DFT results

O dangling bond (backed by two Al) near the interface of amorphous Al2O3 on monolayer WSe2, 1.3 Å into the amorphous Al2O3 from interface 1, total charge 0, reaction: O-H + H′2 → O-H′ + HH′ by HSE06+D3(BJ) (remark: one path at one site in one model; not checked against measurements) -> energy of the initial state relative to the neutral passivated site alone and H2 in the gas 0.33 eV, energy of the transition state relative to the neutral passivated site alone and H2 in the gas 1.15 eV, energy of the final state relative to the neutral passivated site alone and H2 in the gas 0.33 eV
N DB with two Si back bonds near the Si3N4/Al0.25Ga0.75N interfaces on the polar faces, 2.4 Å into the amorphous Si3N4 from interface 2, the N face, (000-1), of Al0.25Ga0.75N against Si3N4, total charge 0, reaction: N-H + H′2 → N-H′ + HH′ by r2SCAN meta-GGA (remark: one path at one site in one model; an end point may not be fully relaxed; not checked against measurements) -> energy of the initial state relative to the neutral passivated site alone and H2 in the gas 0.35 eV
a Ge dangling bond (backed by two Ge and one Si) near the interface of SiO2 on relaxed Si0.25Ge0.75(001), 0.5 Å into the Si0.25Ge0.75 from interface 2, total charge 0, reaction: Ge-H + H′2 → Ge-H′ + HH′ by RPBE (remark: one path at one site in one model; the same calculation in HSE06 missed its lab check) -> energy of the initial state relative to the neutral passivated site alone and H2 in the gas 0.24 eV, energy of the transition state relative to the neutral passivated site alone and H2 in the gas 3.07 eV, energy of the final state relative to the neutral passivated site alone and H2 in the gas 1.05 eV
an N dangling bond (backed by three Al) near the interface of Al2O3 on Al0.25Ga0.75N(0001), 1.1 Å into the Al0.25Ga0.75N from interface 2, the N face, (000-1), of Al0.25Ga0.75N against Al2O3, total charge 0, reaction: N-H + H′2 → N-H′ + HH′ by RPBE (remark: one path at one site in one model; not checked against measurements) -> energy of the initial state relative to the neutral passivated site alone and H2 in the gas 1.47 eV, energy of the transition state relative to the neutral passivated site alone and H2 in the gas 3.32 eV, energy of the final state relative to the neutral passivated site alone and H2 in the gas 1.46 eV
As dangling bond backed by two Ga and one As, near the Al2O3/As-terminated GaAs(001) interface, 1.6 Å into the GaAs from interface 2, the lower As-terminated (001) face of GaAs against Al2O3, total charge 0, reaction: As-H + H′2 → As-H′ + HH′ by r2SCAN+rVV10 (remark: one path at one site in one model; an end point may not be fully relaxed; not checked against measurements) -> energy of the initial state relative to the neutral passivated site alone and H2 in the gas 0.14 eV